{"compound": "Sc3In2N5", "space_group": "C2/m", "system": "(100) surface, 9.2 Å film", "method": "PBEsol", "mean nearest-neighbor separation [Å]": 2.151, "film thickness measured between the outermost atomic centers [Å]": 8.083, "minimum distance between any two atoms [Å]": 2.002}
{"compound": "InBP₂(11-20) surface", "space_group": "R3m", "system": "5.5 Å film", "method": "PBE", "mean nearest-neighbor separation [Å]": 2.088, "film thickness measured between the outermost atomic centers [Å]": 4.372, "minimum distance between any two atoms [Å]": 1.912}
{"compound": "hafnium silicide (HfSi)", "system": "thin (10-10)-oriented layer, about 13 Å thick, with Al for the outermost Si", "method": "PBE", "mean nearest-neighbor separation [Å]": 2.699, "distance between the outermost atomic planes [Å]": 12.26, "nearest-neighbour distance from a substitution site to the rest of the slab [Å]": 2.852}
{"compound": "manganese vanadium oxide (MnVO₄)", "space_group": "P2₁/c", "system": "(001) slab, 4.9 Å film", "method": "PBE", "mean nearest-neighbor separation [Å]": 1.772, "film thickness measured between the outermost atomic centers [Å]": 4.252, "minimum distance between any two atoms [Å]": 1.731}